DFT results

ScHf₂Zr intermetallic in Imm2 was studied in DFT-r2SCAN, where its resistivity times mean free path along worst axis equals 29.6 ×10⁻¹⁶ Ω m².